r2SCAN meta-GGA gives orthorhombic Cr3B4 (Immm) (no spin) a theoretical density of 6.02 g/cm3, a cohesive energy per atom of 5.39 eV per atom and a density of states at the Fermi energy of 0.581 per eV per atom. When Cr3B4 (orthorhombic, Immm) is measured, the density is 5.76 g/cm³. r2SCAN meta-GGA gives hexagonal YPdPb (P-62m) a theoretical density of 9.84 g/cm3, an energy relative to competing phases of -65 meV atom⁻¹, a cohesive energy per atom of 4.49 eV per atom and a density of states at the Fermi energy of 0.31 per eV per atom. r2SCAN meta-GGA gives Cu2ZnSiTe3S (Cm) a theoretical density of 5.46 g/cm3, an energy relative to competing phases of 48 meV atom⁻¹ and a cohesive energy per atom of 3.27 eV per atom. r²SCAN+rVV10 predicts that tetragonal LiZr3In4 (P4/mmm) has a theoretical density of 7.43 g/cm3, an energy relative to competing phases of 4 meV atom⁻¹, a cohesive energy per atom of 4.20 eV per atom and a density of states at the Fermi energy of 0.49 per eV per atom. r2SCAN meta-GGA predicts that FeTi2O5 (Cmcm) has a theoretical density of 4.20 g/cm3, an energy relative to competing phases of 17 meV atom⁻¹ and a cohesive energy per atom of 6.37 eV per atom. r2SCAN meta-GGA gives Tl6Si2O7 (P-3) a theoretical density of 7.12 g/cm3, an energy relative to competing phases of -67 meV atom⁻¹ and a cohesive energy per atom of 4.50 eV per atom. r2SCAN meta-GGA gives tetragonal Cs5K4Au (I4/mmm) a theoretical density of 1.94 g/cm3, an energy relative to competing phases of 1 meV atom⁻¹, a cohesive energy per atom of 1.10 eV per atom and a density of states at the Fermi energy of 0.72 per eV per atom. r2SCAN meta-GGA gives Heusler Au2TiIn a theoretical density of 12.78 g/cm3, an energy relative to competing phases of 79 meV atom⁻¹, a cohesive energy per atom of 3.82 eV per atom and a density of states at the Fermi energy of 0.38 per eV per atom.